First-principles data

With PBE, we obtain for a Cd substitutional on Sb in a sheet of ScGe₂SbSe₅ (site fraction 1/4) a cell length a of 3.955 Å, a geometric thickness (center to center of the outermost atoms) of 13.32 Å, an avg. dopant–NN distance (6 neighbors) of 2.892 Å and a ΔA_atom/A_atom of -1.464 %. With PBEsol, we obtain for a N substitutional on C (site 1 of 4) in ordered Sn₀.₂₅Si₀.₇₅C (space group P3m1) (1 in every 16, with -1.5% equibiaxial strain parallel to (0001) in the ordered crystal's frame) a cell length a of 3.147 Å, a c of 10.55 Å, an avg. dopant–NN distance (4 neighbors) of 1.942 Å and a relative variation of the volume per atom of -0.333 %.